Calculated properties

| crystal | method | remark | harmonic ΔG_ads at 200 °C, 10 Pa [eV] | harmonic ΔG_ads at 300 °C, 10 Pa [eV] | harmonic ΔG_ads at 400 °C, 10 Pa [eV] |
|---|---|---|---|---|---|
| HCHO on Al-terminated Al3Ti(110) | r2SCAN+rVV10//rev-vdW-DF2 | the same calculation in rev-vdW-DF2 missed its lab check on binding energies | -0.38 | -0.12 | 0.14 |